ZnMgBa2As2F2 (space group No. 115)
functional: G0W0 from r2SCAN (with r2SCAN's spin-orbit coupling added)
theoretical Eg^dir (G0W0+SOC): 2.34 eV
theoretical difference between the direct and fundamental band gaps (G0W0+SOC): 0.00 eV

PtScGe (space group No. 62)
functional: r2SCAN meta-GGA
formation energy: -1.1 eV per atom

Re2WTi (space group No. 225)
functional: DFT (PBEsol)
density: 16.84 g/cc
formation energy ΔEcp relative to the most competing phases: -55 meV per atom
DOS at the Fermi level: 0.34 per eV per atom

K4Li3Tl2Ga3F18 (space group Immm), (103) surface
functional: r2SCAN meta-GGA
remark: may be polar
surface formation energy: 0.8 J m⁻²